First-principles data

r2SCAN, averaged at 300 K gives Li2ZnSiSe4 (Pc) a mean hole effective mass mh* of 1.17 mₑ.
r2SCAN, averaged at 300 K predicts that Ca2PF (Pmmn) has a mean hole effective mass mh* of 0.46 mₑ.
r2SCAN+rVV10, averaged at 300 K gives RbSbTe2 (R-3m) a mean hole effective mass mh* of 0.95 mₑ.
r2SCAN, averaged at 300 K gives β-NaFeO2-type lithium indium sulfide a mean hole effective mass mh* of 1.59 mₑ.
r2SCAN+rVV10, averaged at 300 K gives Cs2CuVS4 (Fddd) a mean hole effective mass mh* of 2.27 mₑ.
a calculation of effective masses (r2SCAN on HSE06's structure, without spin-orbit coupling) gives KBiO2 (C2/c) a mean hole effective mass mh* of 1.50 mₑ, a smallest principal effective mass of holes of 0.72 mₑ, an effective hole mass mh* along the direction of largest mass of 5.25 mₑ, a hole density-of-states effective mass of 1.95 mₑ, a splitting between the top two valence bands at the VBM of 0.90 eV and a smallest energy separation to the next band among states near the valence band maximum of 0.75 eV.
a calculation of effective masses (r2SCAN on HSE06's structure, without spin-orbit coupling) predicts that K2LaBiTe4 (P2/m) has a mean hole effective mass mh* of 0.91 mₑ, a smallest principal effective mass of holes of 0.41 mₑ, an effective hole mass mh* along the direction of largest mass of 4.31 mₑ, a hole density-of-states effective mass of 1.31 mₑ, a splitting between the top two valence bands at the VBM of 0.08 eV and a smallest energy separation to the next band among states near the valence band maximum of 0.02 eV.
r2SCAN+D4, averaged at 300 K predicts that SbF3 (Ama2) has a mean hole effective mass mh* of 2.50 mₑ.